Simulation summary

## half-Heusler LuNiSb
DFT (r2SCAN) results
magnetic moment: 0.0 μB per atom